DFT results

PdAu, (11-20) film, about 7 Å thick ({110} on the underlying cubic axes), with Pt for the outermost Pd; r²SCAN; calculated VBM–CBM gap 0.00 eV
rutile titanium(IV) oxide, (110) face, t$_{film}$ = 16.2 Å; r²SCAN; surface energy σ 0.79 J/m² [experiment: TiO2 (rutile, P42/mnm): mean surface energy = 2.2 J/m² (calorimetry)]
orthorhombic Fe$_{3}$Co (space group Cmmm), (010) face, t$_{film}$ = 5.9 Å; GGA-PBEsol; mean NN distance 2.394 angstrom; vertical distance between the film's topmost and bottommost nuclei 3.995 angstrom; shortest nearest-neighbor distance 2.345 angstrom
trigonal LuY$_{2}$Ni$_{3}$Sb$_{3}$ (space group P3m1), (11$\bar{2}$0) face, t$_{film}$ = 9.0 Å; HSE06; calculated E$_{g}$ (direct) 0.478 eV
CrSiTe3 (space group R-3); GGA-PBE (remark: doubtful: it includes the strain energy of another functional's geometry); ΔE$_{f}$ -0.18 eV per atom
Pb$_{3}$I$_{5}$Cl, two-dimensional (2D) nanosheet; GGA-PBEsol (remark: doubtful: the cell and its end members may not have kept one structure); ΔE$_{mix}$ vs. isostructural 2D PbI$_{2}$ and 2D PbCl$_{2}$ 2.828 meV atom⁻¹
gallium monoarsenide, (110) face, t$_{film}$ = 8.1 Å; GGA-PBE; E$_{vac}$ − E$_{CBM}$ 3.88 eV [experiment: electron affinity = 4.07 eV (single crystal, (110) face, photoelectric threshold minus gap)]
nickel; GGA-PBEsol; a-axis lattice constant 3.467 angstrom; mass density 9.351 g/cm^3; mean NN distance 2.452 angstrom; shortest nearest-neighbor distance 2.452 angstrom [experiment: a = 3.52 Å (fcc, 298 K), density = 8.9 g/cm³ (fibre)]
smithsonite (zinc(II) carbonate), antimony at the zinc position, site fraction 1/6; PBE+D3(BJ); calculated largest spacing between adjacent energy levels near the Fermi level 2.412 eV; calculated occupied-unoccupied gap 0.731 eV
monoclinic Sc$_{2}$AlN$_{3}$ (space group C2/c), (010) face, t$_{film}$ = 9.3 Å; RPBE; valence band maximum below the vacuum level 3.70 eV
orthorhombic TlInHf$_{2}$O$_{6}$ (space group Amm2); GGA-PBEsol; CBM effective mass 0.72 m0
trigonal Zn$_{2}$SeTe (space group P3m1); GGA-PBE; atomic volume 26.6 Å^3/atom
Zn2SSe (space group P3m1), neutral Zn vacancy (site 6 of 6), 36-atom cell; PBE+D3 (remark: doubtful: the moment doesn't fit the electron count, so bands are partly filled on this k-mesh); net spin magnetization integrated over the cell 0.597 μ_B; maximum site-projected spin moment 0.074 μ_B
orthorhombic ZrTiPt$_{2}$Si$_{2}$ (space group Pmn2$_{1}$), germanium at the silicon position (next to 4 Pt, 3 Ti and 2 Zr), site fraction 1/8; GGA-PBEsol; energy of substitution 0.63 eV
Cd3ZnSSe3 (space group Cm), (010) surface, 8.3 Å film; WC; calculated E$_{g}$ (direct) 1.917 eV
orthorhombic Ti$_{2}$SiGe (space group Pmmm), indium at the germanium position, site fraction 1/8; GGA-PBEsol; energy of substitution 1.21 eV
NiAs-type aluminum monophosphide (space group P6$_{3}$/mmc), tellurium at the phosphorus position, doped at 1 in 36, biaxially strained by -0.5% in the (0001) plane; GGA-PBEsol (remark: doubtful); DOS within ~0.4 eV of E$_{F}$ 0.153 states/eV per atom
cubic CsRbPtI$_{6}$ (space group F$\bar{4}$3m); r²SCAN; ΔE$_{f}$ -1.11 eV per atom
Ta3Br6Cl2, sheet; PET-OMAD-S (machine-learned potential); ΔE$_{f}$ -1.07 eV per atom
monoclinic SnGe$_{2}$Te$_{3}$ (space group Cm), (010) face, t$_{film}$ = 4.3 Å; GGA-PBE; calculated E$_{g}$ (direct) 0.672 eV
rhombohedral Hg$_{2}$SeTe (space group R3m), (11$\bar{2}$0) face, t$_{film}$ = 4.5 Å; GGA-PBEsol; mean NN distance 2.634 angstrom; vertical distance between the film's topmost and bottommost nuclei 2.952 angstrom; shortest nearest-neighbor distance 2.585 angstrom
chalcopyrite BeSnAs$_{2}$ (space group I$\bar{4}$2d), (110) face, t$_{film}$ = 15.8 Å; GGA-PBEsol; valence band maximum below the vacuum level 4.88 eV
triclinic BeAgGaS$_{3}$ (space group P$\bar{1}$); GGA-PBEsol; atomic volume 19.5 Å^3/atom
trigonal In$_{2}$GaSeS$_{3}$ (space group P3m1), two-dimensional (2D) nanosheet, layer count 1; LDA; DOS within ~0.2 eV of E$_{F}$ 0.418 states/eV per atom